Compound, Space group, Case, Method, Remark, Total magnetization of the cell [μB], Largest on-site spin moment [μB]
In2AlP2As, Imm2, "neutral point defect Va_As, 30-site supercell", LDA, doubtful, 0.120, 0.011
BaCuF4, Cmc21, "neutral point defect Va_F (site 3 of 4), 24-site supercell", r2SCAN, -, 3, 0.640
Ga6PAs5, P3m1, "neutral point defect Va_As (site 2 of 5), 36-site supercell", PBEsol, doubtful, 0.469, 0.053
MgCd4ZnSe6, Cm, "neutral point defect Va_Cd (site 4 of 4), 36-site supercell", PBEsol, doubtful, 0.257, 0.046